Q: What does LDA (VWN) give for the Ti-Ir-Co-Al compound TiIrCoAl (space group P4mm) (remark: doubtful)?
A: The net magnetic moment μ is 0.00 μB per atom.

Task: estimate the r2SCAN result for cobalt aluminide (CoAl) (space group P4/mmm) (same cell size and shape as TaAl).
Answer: net magnetic moment μ 0.92 μB per atom